Calculated properties

amorphous In-Ga-Zn-O (In:Ga:Zn = 1:3:6), Zn atom (bonded to 4 O at 1.90 to 2.02 Å), quenched, defect-free, sample ID 8 / LAK on r2SCAN geometries (remark: such values missed their lab check; a learned potential made the glass) / ⁶⁷Zn quadrupolar coupling constant C_Q 14.8 MHz
amorphous indium zinc oxide with an atomic In:Zn ratio of 1:2, Zn atom (bonded to 4 O; 3.06 Å from the defect) at interstitial H (charge -1; as a hydroxyl; nearest metals Zn at 2.7 Å, In at 2.7 Å, Zn at 2.8 Å, Zn at 3.1 Å and Zn at 3.1 Å) / LAK on r2SCAN geometries (remark: such values missed their lab check; a learned potential made the glass; it may ionize in a larger cell; metals trap two of the electrons, and in HSE06 such forms are almost never as stable as charge +1; includes a lasting rearrangement of the glass) / ⁶⁷Zn quadrupolar coupling constant C_Q 21.1 MHz